Compound & Symmetry & Case & Theory & Result \\
\hline
BeMgTe2 & I-42d & - & r2SCAN+rVV10 & net spin moment 0.00 μB/atom \\
VGe & Pm-3m & no spin & r²SCAN & volume per atom 14.1 Å³ per atom \\
Bi2O3 & R-3c & - & a fit to the RPA's screening (on r2SCAN's bands) & screening wavenumber 1.31 Å⁻¹ \\
CrScFeYN4 & C2/m & - & r²SCAN & formation energy per atom -1.25 eV per atom \\